Simulation summary

crystal, space group, case, method, remark, result
ferroelectric orthorhombic hafnium(IV) oxide, -, "Sc_{Hf}-Ti_{Hf}, charge 0, spin 1/2, about C1 symmetry, nucleus: Sc with 7 O at 2.05 to 2.38 Å, part of the defect, 2.38 Å from the atom with the most spin", PBEsol on HSE06 geometries, "not checked against measurements; a lower, rearranged state exists; the electron may be partly the host's own", C_Q(⁴⁵Sc) -22.7 MHz
baddeleyite (zirconium(IV) oxide), -, "F_{O}-Sc_{Zr}, charge +1, spin 1/2, on the O site with 3 Zr at a mean 2.09 Å, about C1 symmetry, nucleus: Sc with 6 O at 2.08 to 2.22 Å and 1 F at 2.19 Å, part of the defect, 2.16 Å from the atom with the most spin", DFT-HSE06, not checked against measurements, C_Q(⁴⁵Sc) -16.1 MHz; asymmetry parameter η 0.53
ordered Hf0.5Zr0.5O2, Pc, "Sc_{Hf}-Y_{Zr}, polar orthorhombic phase, Hf and Zr in alternate (001) planes, charge -1, spin 1/2, about C1 symmetry, nucleus: Sc with 7 O at 2.11 to 2.33 Å, part of the defect, 2.12 Å from the atom with the most spin", PBEsol on HSE06 geometries, not checked against measurements; this charge is never the stable one, C_Q(⁴⁵Sc) -13.6 MHz